Calculations on interstitial O close to the interfaces between SiO$_2$ and both polar basal faces of 4H-SiC (model 3) (0.7 Å into the amorphous SiO2 from interface 1, the Si face, (0001), of 4H-SiC against SiO2, bonded to 1 C + 1 Si at charge +2, bonded to 2 Si at charge -2) with TASK (remark: one site in one model; one charge is only metastable; a charge may be bound only by the small cell; the same calculation in HSE06 missed its lab check) yield an ε(0/-1) − E$_{VBM}$, 4H-SiC of 3.34 eV and an ε(-1/-2) − E$_{VBM}$, 4H-SiC of 3.21 eV.